PBEsol run on Cs2CdS2 (Ibam), -0.8% biaxial strain in the (010) plane finished: volume per atom = 33.4 Å³/atom
PBEsol run on Ga3LaRh (I4mm) finished: volume per atom = 19.3 Å³/atom
r2SCAN+D4 run on In4P2AsSb (P-4m2) (remark: doubtful: it includes the strain energy of another functional's geometry) finished: E_form = -0.29 eV atom⁻¹
PBEsol run on Cu2Ge2La (I4/mmm) finished: lowest zone-centre optic mode frequency (negative when imaginary) = 51.67 cm^-1
r2SCAN run on CMgN2 (P63/mmc) finished: a-axis lattice constant = 3.262 Å, lattice parameter c = 9.421 Å, density ρ = 2.460 g/cm^3, mean distance to the closest neighbouring atom = 1.467 Å, shortest distance between magnesium and a neighbouring atom = 2.198 Å
PBEsol run on Al4CaZn3 (P4/mmm) finished: lowest zone-centre optic mode frequency (negative when imaginary) = 89.02 cm^-1, ab-plane electron-phonon resistivity at 300 K = 8.465 μΩ-cm, phonon-limited resistivity along the c axis at 300 K = 22.02 μΩ-cm, λ = 0.330, electron mean free path at 300 K = 14.46 nm
PBEsol+D3(BJ) run on S5Sn4 (I4/m) finished: electronic density of states near the Fermi level (within about 0.2 eV) = 0.397 states/eV per atom
HSE06 run on CdSe2TeZn2 (Cmc21) finished: E_form = -0.74 eV atom⁻¹
r2SCAN run on ordered Hf0.25Zr0.25Ti0.5TaGe (Amm2), P = 4 GPa finished: a-axis lattice constant = 5.372 Å, lattice constant b = 5.372 Å, lattice parameter c = 14.44 Å, density ρ = 11.00 g/cm^3, mean distance to the closest neighbouring atom = 2.684 Å, minimum first-shell coordination distance d_min of Ge = 2.667 Å
r2SCAN run on Be3Cd2MgSe6 (C2) finished: mean separation ⟨d⟩ between magnesium and its 4 closest neighbors = 2.547 Å, mean separation ⟨d⟩ between cadmium and its 4 closest neighbors = 2.618 Å
HSE06 run on BMg3N3 (P4/mmm) finished: calculated band gap Eg = 1.21 eV
HISS run on CrNb2 (I4/mcm) finished: electronic density of states near the Fermi level (within about 0.2 eV) = 0.659 states/eV per atom